Computed values

At the MACE-MPA-0 (machine-learned potential) level, Ge5Si11 in Pm (-0.5% biaxial strain in the (001) plane) shows a volume per atom of 21.1 A^3/atom.